Computed values

With PBEsol+DMFT, we obtain for substitutional cesium on the barium site (9-fold site) in Ba₃MnSb₂O₆ (P3̄) (1 in 9) a largest lasting moment of a d shell in the paramagnet of 4.784 μB and a largest instantaneous moment of a d shell of 4.807 μB. Calculations on a 2D sheet of Ge₈Se₃STe₄ with HSE12 (remark: doubtful) yield an ionization energy of 4.36 eV. With rev-vdW-DF2, we obtain for TiTa₂Ru₅Al₂ (P4/mmm) (remark: doubtful: it includes the strain energy of another functional's geometry) a formation energy of -0.62 eV per atom. With HSE06, we obtain for LaY₂Ni₄Zn₂ (010) (C2/m) (4.1 Å film) a work function of 2.63 eV. With r²SCAN, we obtain for substitutional indium on the tin site in AuSnSb₂ (I4̄2d) (1 in 8) a substitution energy of -0.06 eV. With r²SCAN, we obtain for Ba₂InO₃Cl (100) (P4/nmm) (6.3 Å film) an ionization energy of 4.59 eV. With r²SCAN, we obtain for Cs substituting for Rb in RbKCuAs (P21/m) (1 in 8) a substitution energy of 0.02 eV. Calculations on CoCu₃Al₅ (I4̄m2) with HSE06 yield a theoretical band gap of 0.00 eV. With r²SCAN, we obtain for a neutral vacant tantalum site (site 1 of 2) in Ti₃Ta₂Nb₂Ru₇ (Pm) (28-atom cell, from the pure elements) a formation energy of 2.25 eV. With HLE17, we obtain for tetragonal spinel nickel rhodite (remark: doubtful: the run may have ended in a false, metastable or unconverged electronic or spin state) a density of states within about 0.4 eV of the Fermi level of 0.432 states/eV per atom, a spin polarisation near the Fermi level of -97.89 % and a largest spin moment on one atom of 1.441 μB. Calculations on ZrIn₂Al (100) (I4/mmm) (10.3 Å film) with LDA yield a work function of 4.12 eV. Calculations on substitutional aluminum on the indium site (site 5 of 5) in In₅GaNAs₅ (P1) (1 in 10) with PBEsol yield a theoretical gap between filled and empty levels of 0.000 eV. Calculations on a neutral Ru interstitial in Ba3LaRu2O9 (P63/mmc) (30-atom cell) with HSE03 (remark: doubtful: the run may have ended in a false, metastable or unconverged electronic or spin state) yield a theoretical widest gap near the Fermi level of 0.361 eV and a theoretical gap between filled and empty levels of 0.000 eV. Calculations on a neutral vacant aluminum site (next to 8 Cu) in RuNiCu₈Al₂ (P3m1) (36-atom cell) with optPBE-vdW yield a density of states within about 0.4 eV of the Fermi level of 0.597 states/eV per atom. Calculations on TiMoSi (Pnma) with PBEsol yield a density of states within about 0.4 eV of the Fermi level of 0.521 states/eV per atom. With r2SCAN+D3(BJ)-ATM, we obtain for a neutral vacant bromine site in K₄H₂ClBr (P2/m) (32-atom cell) a net spin moment of the cell of 1 μB and a largest spin moment on one atom of 0.019 μB. With AM05, we obtain for strontium hafnate (Cmcm) a theoretical widest gap near the Fermi level of 3.928 eV and a theoretical gap between filled and empty levels of 3.928 eV. Measurements on SrHfO3 (cubic perovskite, Pm-3m) find a band gap of 6.1 eV. With HSE06, we obtain for substitutional molybdenum on the zirconium site (7-fold site) in Zr₃CoSi₃ (C2/m) (1 in 18) a substitution energy of 2.03 eV. With r²SCAN, we obtain for CoNi₂Cu₂ (P3̄m1) a lattice constant a of 2.478 Å and a lattice constant c of 10.26 Å. With LDA, we obtain for TiV₃ (100) (P4/nmm) (7.5 Å film) a density of states within about 0.2 eV of the Fermi level of 1.297 states/eV per atom. With TM, we obtain for substitutional iron on the zinc site in Ba₂ZnO₃ (C2/c) (1 in 4) (remark: doubtful: it includes the strain energy of another functional's geometry) a substitution energy of 0.89 eV. With r²SCAN, we obtain for substitutional lithium on the zinc site (site 3 of 3) in Sr₅Zn₆ (C2/m) (1 in 18) a substitution energy of 0.55 eV. Calculations on substitutional arsenic on the tungsten site in zinc tungstate (P2/c) (1 in 4) with PBEsol yield a substitution energy of 5.84 eV. Calculations on a 2D sheet of InGa₅Te₃Se₃ with PBEsol (remark: doubtful) yield an electron affinity of 3.62 eV. With HSE06, we obtain for substitutional nitrogen on the oxygen site in Zr₅Pb₃O (P6₃/mcm) (1 in 4) a substitution energy of 1.40 eV. With r2SCAN+D3(BJ), we obtain for a 2D sheet of SiAsS (P1̄) (2 layers) an electron effective mass of 0.35 electron masses. Calculations on La5Pt2Sn (Fmmm) with mBEEF yield a density of states within about 0.4 eV of the Fermi level of 0.944 states/eV per atom. Calculations on the (100) surface of SrPd2Au4 (I4/mmm) (7.0 Å film) with r²SCAN yield a work function of 4.48 eV. Calculations on FeIr6Pt (P4/mmm) with r2SCAN+rVV10 yield a density of states within about 0.4 eV of the Fermi level of 1.025 states/eV per atom, a spin polarisation near the Fermi level of 14.97 % and a largest spin moment on one atom of 3.222 μB. With r²SCAN, we obtain for a neutral vacant tantalum site (site 3 of 4) in Ta₁₅Ru (Pm3̄m) (32-atom cell) a density of states within about 0.4 eV of the Fermi level of 1.078 states/eV per atom. With PBEsol, we obtain for Zn5Cd3S2Se4Te2 (Cm) a formation energy of -0.54 eV per atom. With LDA, we obtain for a neutral vacant gallium site in ScInGa₂N₄ (C2/m) (32-atom cell, from the pure elements) (remark: doubtful: it includes the strain energy of another functional's geometry) a formation energy of 5.29 eV.